Computed values

1. cubic boron nitride, substitutional Zn on the B site, charge 0, spin 1/2, about C3v symmetry, nucleus: B with 4 N at 1.53 to 1.57 Å, 1.53 Å from the atom with the most spin, mean of 3 alike: PBEsol on HSE06 geometries isotropic component of the boron-11 hyperfine interaction -8.00 MHz, ¹¹B anisotropic hyperfine constant b (A∥ = a + 2b) 0.92 MHz, ¹¹B quadrupolar coupling constant C_Q 0.26 MHz, local spin population from Voronoi analysis 0.001 electrons